Computed values

BaMgGa2C6 (R3m) | r2SCAN | density: 4.28 g/cm3 | energy of cohesion: 5.64 eV atom⁻¹ | electronic DOS g(EF): 0.224 per eV per atom
chalcopyrite CuGaSe2 (I-42d, #122) | HSE06+D3 | enthalpy of formation: -0.59 eV atom⁻¹ [measured: formation enthalpy = -0.8203 eV/atom]